First-principles data

| Compound | System | Theory | Remark | E_m (hop into adjacent Ru vacancy) [eV] | Vacancy-hop activation energy relative to Ru self-diffusion (migration barrier difference minus binding energy) [eV] |
|---|---|---|---|---|---|
| Sb_Ru in a-Ru46W28N26 | averaged over sites | RPBE on r²SCAN geometries | not checked against measurements; a learned potential made the glass; some hops end in hardly any well; only 1 site gave a value; sites were chosen for an easy hop of the host's atom | 0.17 | -1.51 |